First-principles data

Pb3SeO6 (P21/m) | PBE0@PBE | calculated Eg (direct): 4.284 eV